First-principles data

With HSE06, we obtain for Ni4Au2Cu3 [C2/m, no. 12] a calculated E_gap of 0.00 eV.